Task: estimate the SevenNet-l3i5 (machine-learned potential) result for Mg2LiNi3In2 (space group P-4m2).
Answer: K_0 88 GPa